Calculated properties

r²SCAN run on amorphous 1:4:1 indium-gallium-zinc oxide, O atom (bonded to 2 In and 1 Ga; to 2 In, 1 Ga and 1 Zn without the defect; 2.20 Å from the defect) at interstitial H (charge -1; as a hydroxyl; nearest metals Zn at 2.3 Å, Ga at 2.3 Å, In at 2.5 Å, Ga at 2.8 Å and Ga at 3.0 Å) (remark: not checked against measurements; a learned potential made the glass; metals trap two of the electrons, and in HSE06 such forms are almost never as stable as charge +1; without the cell's charged background, about 0.2 eV higher per unit of positive charge; with the core hole its sign may differ) finished: O 1s binding energy shift without final-state effects, relative to the O average in the defect-free film = -0.23 eV, initial-state contribution to the O 1s binding energy shift, referenced to the same atom with no defect present = -0.48 eV
r²SCAN run on amorphous In-Ga oxide (In:Ga = 2:1), Ga atom (bonded to 4 O; 3.96 Å from the defect) at an O vacancy (charge 0; the missing O was bonded to 4 In; nearest metals In at 1.8 Å, In at 1.9 Å, In at 2.4 Å, In at 2.5 Å and Ga at 3.5 Å) (remark: not checked against measurements; a learned potential made the glass; with the core hole its sign may differ) finished: Ga 1s binding energy shift without final-state effects, relative to the Ga average in the defect-free film = 0.12 eV, initial-state contribution to the Ga 1s binding energy shift, referenced to the same atom with no defect present = 0.01 eV
r²SCAN molecular dynamics run on bare Cu(111), one impact of a neutral 5 eV O atom, incident along the normal, on a line that passes 0.71 Å from Cu at the top and 1.90 Å from Cu at the top, slab at 0 K (remark: the total energy wasn't well conserved; one trajectory, not a mean) finished: largest recoil energy imparted to any one copper atom of the target = 2.91 eV
r²SCAN+rVV10 run on fluorinated monoclinic HfO2(-111) surface at a F coverage of 18.3 nm⁻², reaction Hf* + 4 F* + 4 H2O(g) → Hf vacancy + Hf(OH)4(g) + 4 HF(g) at a top Hf atom (originally bonded to 6 F; already out on the surface, 6.3 Å from its lattice site), 1.31 nm² cell of a rebuilt version of the surface (remark: this method missed its lab check on which materials etch; the surface has many rebuilt forms, and lower ones may exist; the surface is metastable, as it has a lower form) finished: ΔE_overall per atom removed = 4.86 eV
optB88-vdW//rev-vdW-DF2 run on reaction Ir(CH2CHCHCH)(Cp)* → Ir(Cp)* + CH2CHCHCH* on Ir(100) (remark: the same calculation in rev-vdW-DF2 missed its lab check) finished: Ea from the adsorbed reactant = 0.36 eV
HSE run on 1T-HfS2 (P-3m1), Er on Hf's site finished: dNN(Er–S) at q = -1 = 2.66 Å, off-centre displacement of the Er atom at charge -1 = 0.00 Å
HSE06//r²SCAN+rVV10 run on MgO(111) fluorinated to 13.1 bridging F per nm², then loaded with 2.2 adsorbed HF per nm², reaction HF(g) → HF(surface, split or whole), cell area 0.92 nm² (remark: not checked against measurements) finished: mean reaction energy between zero coverage and this coverage = -0.17 eV, mean differential reaction energy over the coverage step from 1.1 per nm² to this coverage = -0.27 eV
PBEsol on HSE06 geometries run on monoclinic HfO2 (P21/c), S on O's site next to Zr on Hf's site, charge +1, spin 1/2, on the O site with 3 Hf at a mean 2.08 Å, about C1 symmetry, nucleus: Hf with 6 O at 2.05 to 2.25 Å and 1 S at 2.43 Å, 2.43 Å from the atom with the most spin (remark: this charge is never the stable one; the isotropic part lacks core polarization) finished: isotropic hyperfine coupling constant of ¹⁷⁷Hf = 10.0 MHz, ¹⁷⁷Hf anisotropic hyperfine parameter b (A∥ = a + 2b) = 3.30 MHz
r²SCAN run on alpha-quartz SiO2, C–vacancy defect pair (C_Si–Vac_O), spin state with total moment 0 μB for defect charge 0 and 1 μB for defect charge -1, metastable form of the defect at charge 0 (remark: it has rearranged away from the named sites; such barriers missed their lab check, and real ones can be far lower) finished: Eb,n (classical, CC diagram, q = 0 before capture) = 0.08 eV, Eb (Marcus), electron capture, q = 0 = 0.09 eV, Eb,p (classical, CC diagram, q = -1 before capture) = 1.86 eV, Marcus activation energy for hole capture by the defect in charge state -1 = 1.16 eV
BEEF-vdW on rev-vdW-DF2 geometries run on bare Pt(111), ordered monolayer of the phosphonic acid C12H27O3P (R-PO(OH)2 → RPO3H* + ½ H2, R = dodecyl), 4.28 molecules per nm², 2 per cell (remark: not checked against measurements) finished: grafting energy per molecule from the vapour onto the ungrafted surface (favourable when negative) = -0.93 eV, φ (uncoated substrate) = 5.92 eV
r²SCAN+rVV10//rev-vdW-DF2 run on CH3CH2I(ads) → CH2CH2I(ads) + H(ads) on MeCp-covered Rh(111) (1.9 MeCp/nm²), A = 1.57 nm² (remark: the same calculation in rev-vdW-DF2 missed its lab check on clean surfaces' barriers; only an estimate, as no saddle converged; the slab's lower magnetic state isn't used; a reactant or product has no intact minimum; the clean surface's cell may differ in width; further bonds break past the saddle) finished: coverage-induced shift of the transition-state energy from its clean-surface value, both relative to the gas phase = 0.90 eV
harmonic transition-state theory on optB88-vdW//rev-vdW-DF2 run on AlH3I* dissociating to AlH2I* + H* on Al/Cu-terminated θ-CuAl2(101) (remark: the same calculation in rev-vdW-DF2 missed its lab check on barriers; no saddle was found on the path) finished: log10 kf(200 °C) in s⁻¹ = 11.9, log10 kf(300 °C) in s⁻¹ = 12.1, log10 kf(400 °C) in s⁻¹ = 12.4, log10 kb (s⁻¹ per site, unit coverages) at 300 °C = 10.2
r²SCAN run on 2H-WS2, Nb–vacancy defect pair (Nb_W–Vac_W), 2H, expt. lattice, -1 charge state (remark: such values missed their lab check, which had only other elements) finished: S 2p binding-energy shift from the defect-free crystal in the initial-state approximation (average of 2 atoms 1.9 Å from the defect center) = -1.43 eV, initial-state shift in W 4f core-electron binding energy (ΔCEBE) from its perfect-crystal value, for a single atom 2.7 Å from the defect center = -0.25 eV, initial-state ΔEB(S 2p) w.r.t. perfect crystal (avg. of 2 atoms at r = 2.9 Å from defect center, lower-valued of 2 site types at this r) = -1.14 eV, mean S 2p BE shift vs. defect-free bulk in the initial-state approximation (2 atoms 2.9 Å from the defect centre, higher-valued of 2 groups at this distance) = -0.58 eV, initial-state shift in S 2p core-electron binding energy (ΔCEBE) from its perfect-crystal value, for a single atom 3.6 Å from the defect center = -1.10 eV, sulfur 2p initial-state core-level shift (CLS) in binding energy with respect to the pristine crystal, for the one atom with the lower value among 2 inequivalent types 3.7 Å from the center of the defect = -1.13 eV
rev-vdW-DF2 run on CH2OH adsorbed on the Ru(0001) surface precovered with 5.9 × 10^14 CH3/cm², A = 1.02 nm² finished: minimum adsorbate–surface C–Ru distance = 2.13 Å, minimum adsorbate–surface O–Ru distance = 2.23 Å, C–H bond length in the adsorbate = 1.10 Å, C–O bond length in the adsorbate = 1.49 Å, O–H bond length in the adsorbate = 0.98 Å
r²SCAN on HSE06 geometries run on α-Al2O3, Y–vacancy defect pair (Y_Al–Vac_Al), spin-1/2 center with charge 0 and roughly C1 symmetry (remark: a lower, rearranged state exists) finished: total spin-up minus spin-down population of the Al atoms = -0.02 electrons, total spin-up minus spin-down population of the O atoms = 1.02 electrons, total spin-up minus spin-down population of the Y atoms = 0.00 electrons
HSE run on diamond cubic Si, B–Te defect pair (B_Si–Te_Si), charge 0, spin 1/2, about Cs symmetry, nucleus: Si with 4 Si at 2.35 to 2.36 Å, 5.78 Å from the atom with the most spin, mean of 4 alike (remark: the cell is far too small for this state; sensitive to the k-mesh; the isotropic part lacks core polarization) finished: eigenvalue of A(²⁹Si) closest to zero = -18.9 MHz, middle principal silicon-29 HFC value by magnitude = -19.0 MHz, ²⁹Si principal hyperfine coupling constant of largest magnitude = -19.8 MHz
r²SCAN run on amorphous indium zinc oxide with an atomic In:Zn ratio of 1:2, O atom (bonded to 4 Zn; 2.91 Å from the defect) at interstitial H (charge +1; as a hydroxyl; nearest metals Zn at 2.5 Å, Zn at 2.6 Å, Zn at 2.6 Å, Zn at 2.7 Å and Zn at 2.9 Å) (remark: such values missed their lab check; a learned potential made the glass) finished: ¹⁷O NMR quadrupolar coupling parameter C_Q = -3.63 MHz, EFG asymmetry parameter η = 0.52
optB86b-vdW on r²SCAN geometries run on Ti3SiC2 (P63/mmc), vacancy-assisted Rh migration, replacing silicon, with a silicon-site vacancy as its partner (remark: the same calculation in r2SCAN missed its lab check; a lower path may be missing) finished: diffusion activation energy at constant vacancy concentration = 0.77 eV
r²SCAN+rVV10 on r²SCAN geometries run on W atom inserted into amorphous GeSe, defect charge +2, EF at mid-gap, mean over cells (lowest-energy site in each) (remark: not checked against measurements; a learned potential made the glass; charge or spin leaves the guest in some cells; an electronic state is unsure) finished: solution energy relative to bulk W = 1.57 eV, solution energy relative to an isolated W atom = -6.79 eV
binary-encounter-Bethe (BEB) theory on G0W0 levels//ωB97X-D3(BJ) run on gaseous PbF3, name: lead trifluoride (remark: not checked against measurements; too low, as an outer core shell is left out) finished: 12 eV total electron ionisation (EI) cross-section = 0.00399 Å², 15 eV total electron ionisation (EI) cross-section = 0.199 Å², 20 eV total electron ionisation (EI) cross-section = 1.55 Å², 30 eV total electron ionisation (EI) cross-section = 3.78 Å², 50 eV total electron ionisation (EI) cross-section = 6.00 Å², 70 eV total electron ionisation (EI) cross-section = 6.85 Å²
HISS run on V_O near the interfaces of SiO2 on polar-terminated Al0.25Ga0.75N, interface 2, Al0.25Ga0.75N (000-1) (N face)/amorphous SiO2, d = 4.7 Å into the SiO2, site bonded to 2 Si atoms, Fermi level at the VBM of Al0.25Ga0.75N, against O2 molecules (remark: one site in one model; its rebonding leaves an atom further out short of a bond; not checked against measurements) finished: E^f (q = +2) = 1.84 eV, E^f (q = +1) = 4.57 eV
PBEsol on HSE06 geometries run on beta-Ga2O3 (C2/m), Ge on Ga's site next to Zn on Ga's site, charge +1, spin 1/2, on the Ga site with 4 O at a mean 1.84 Å and the Ga site with 4 O at a mean 1.84 Å, about C1 symmetry, nucleus: Ga with 4 O at 1.82 to 1.87 Å, 3.23 Å from the atom with the most spin finished: spin density integrated over the atom's Voronoi cell = -0.001 electrons
HSE run on gallium aluminum arsenide (Ga7AlAs8) (F-43m), substitutional Nb on the Ga site (Nb_Ga), atomically ordered alloy, substitution at the 4a Wyckoff site, 4 neighbouring As atoms, average site–As distance 2.46 Å finished: PL band width W(300 K) for electron capture by the +1 state = 0.19 eV
HISS run on rutile TiO2, substitutional Pd on the Ti site (Pd_Ti), total spin moment of 1 μB in the +1 charge state and 0 μB in the 0 charge state (remark: the same atoms are lower as another defect; depends on the cell's size; the host also self-traps holes; such values missed their lab check) finished: E_abs for hole photoemission to the valence band from q = +1 (vertical) = 1.96 eV
HISS run on wurtzite GaN (P63mc), Ca–P defect pair (Ca_Ga–P_N), spin state with total moment 1 μB for defect charge +2 and 0 μB for defect charge +1, metastable form of the defect at charge +1 (remark: it has rearranged away from the named sites; one charge is never the lowest (negative U); this method missed its lab check) finished: (2+/1+) double donor level above the valence band = 1.12 eV, (2+/1+) double donor level below the conduction band = 2.94 eV
optB86b-vdW on r²SCAN geometries run on intermetallic Al3Sc (Pm-3m), substitutional Zr on the Al site (Zr_Al) (remark: not checked against measurements) finished: solution energy of Zr relative to bulk Zr and bulk Al = 1.08 eV
ωB97M-V/SMD//B3LYP-D4 run on third intermediate in the aqueous cleavage of the Si-O bond of SiF3-OZr(OH)3 (a cluster model of a silicate of Zr) by HF with H3O⁺, 3 further explicit waters, etchant at 1 mol/L, its parts already together, associative path; at this point: adduct finished: Wiberg bond order between the central Si and the leaving O = 0.49, IAO net charge q(Si) of the central atom = 1.99 e, charge of the departing O atom in the intrinsic atomic orbital basis = -0.83 e
r²SCAN run on amorphous In-Zn oxide (In:Zn = 2:1), O atom (bonded to 4 In; 2.98 Å from the defect) at interstitial H (charge +1; as a hydroxyl; nearest metals In at 2.5 Å, In at 2.6 Å, Zn at 2.7 Å, In at 2.8 Å and Zn at 2.9 Å) (remark: not checked against measurements; a learned potential made the glass; without the cell's charged background, about 0.2 eV higher per unit of positive charge; with the core hole its sign may differ) finished: O 1s binding energy shift without final-state effects, relative to the O average in the defect-free film = 0.43 eV, initial-state contribution to the O 1s binding energy shift, referenced to the same atom with no defect present = 0.13 eV
LAK ΔSCF on r²SCAN geometries run on amorphous In-Ga-Zn oxide (In:Ga:Zn = 1:1:2), O atom (of a hydroxyl; neighbours Zn at 2.08 Å (which has 4 O), Zn at 2.11 Å (4 O), In at 2.13 Å (5 O); H at 0.988 Å; 0.99 Å from the defect) at interstitial H (charge +1; as a hydroxyl; nearest metals Zn at 2.4 Å, Zn at 2.6 Å, Ga at 2.6 Å, In at 2.8 Å and Ga at 2.8 Å) (remark: a learned potential made the glass; without the cell's charged background, about 0.2 eV higher per unit of positive charge) finished: O 1s core-level binding energy shift relative to the O average in the defect-free film = 1.74 eV
HSE run on C on O's site near the interface of amorphous SiO2 on amorphous InGaZnO4, 1.7 Å into the amorphous InGaZnO4 from interface 1 (remark: one site in one model; one charge is only metastable; the glass itself may hold the carrier; includes a wider rearrangement of the stack; an unsure charge correction; this method missed its lab check) finished: (+4/+2) charge transition level above the VBM of amorphous InGaZnO4 = 2.91 eV
r²SCAN run on Ti2N (P42/mnm), I trapped at a vacancy of N, I next to 8 Ti and 3 N, host Ti displaced off the lattice sites, including the vacancy's formation, I taken from I2 gas, removed N referred to the pure element (remark: not checked against measurements) finished: heat of solution without zero-point correction = 10.15 eV, zero-point-corrected energy of solution ΔE_sol = 10.18 eV
GGA-PBEsol run on hexagonal La2O3 (P-3m1), S migration by the vacancy mechanism, path: the lowest for long-range travel within one plane, on O's site, paired with a vacancy of O, charge +2 (remark: not checked against measurements) finished: minimum eigenvalue of ΔPij = Pij(saddle) − ⟨Pij(ground state)⟩, averaged over orientations, P being the elastic dipole tensor (positive for expansion) = -0.2 eV, intermediate principal value of the saddle-point elastic dipole tensor relative to the orientation-averaged ground state (positive = expansive) = 5.1 eV, highest principal value of the activation elastic dipole tensor (saddle point minus orientation-averaged ground state, positive for expansion) = 10.8 eV